{"compound": "ordered HgSe0.5S0.5", "space_group": "P-4m2", "method": "B3LYP", "computed energy band gap [eV]": 0.00}